Calculated properties

one HCl molecule on a freestanding h-BN monolayer with one hydrogen-passivated nanopore (a six-atom hexagon removed, 6 rim atoms, one H per rim atom) by r²SCAN+rVV10 -> zero-point correction to the energy relative to the free gas (at the transition state for passing through) 0.071 eV
one H2 molecule on free-standing graphene with a six-atom hole (one ring) whose 6 rim atoms are replaced by O by r²SCAN+rVV10 -> zero-point correction to the energy relative to the free gas (at the transition state for passing through) 0.070 eV